First-principles data

tetragonal Mg₅S₄Te [I4̄m2, #119]
functional: DFT-LDA
atomic volume: 24.2 Å^3/atom

monoclinic MoSTe [C2/m, #12], on the lattice of HfSTe
functional: r2SCAN+rVV10
net spin moment: 0.64 μ_B/atom

TiIrCoAl [F-43m]
functional: PBEsol+DMFT
largest persistent d-electron local moment in the paramagnet: 0.702 μB
largest instantaneous d-electron local moment: 1.543 μB
quasiparticle mass renormalization: 2.192

tetragonal MgTi₂Au₃ [P4/mmm, #123]
functional: mBEEF
remark: doubtful
net spin moment: 0.40 μ_B/atom

orthorhombic WNi₂ [Immm, #71], -1% biaxial strain in the (001) plane
functional: HSE06 hybrid DFT
calculated bandgap energy: 0.00 eV

trigonal Zr₃C₂ [P3̄m1, #164], -0.75% biaxial strain in the (11-20) plane
functional: HSE06 hybrid DFT
atomic volume: 15.4 Å^3/atom

hexagonal CoGeN₂ [P6₃/mmc, #194]
functional: DFT-LDA
calculated bandgap energy: 0.00 eV

MgCd3S2Te2 [Cm]
functional: r2SCAN meta-GGA
static k value: 9.5

tetragonal Pd₂AuAl [P4/mmm, #123]
functional: HSE06 hybrid DFT
calculated bandgap energy: 0.00 eV

cubic Au₂In [Fd3̄m, #227]
functional: DFT-LDA
remark: doubtful
DOS near E_F (about ±0.2 eV): 0.445 states/eV per atom

tetragonal PtIrSi [P4/nmm, #129]
functional: DFT (PBEsol)
lowest optical-branch frequency at the BZ center (negative for an imaginary mode): 28.19 cm⁻¹

monoclinic MgHgTe₂ [C2/m, #12]
functional: r2SCAN meta-GGA
remark: doubtful
directionally averaged hole effective mass (harmonic mean): 0.570 m_0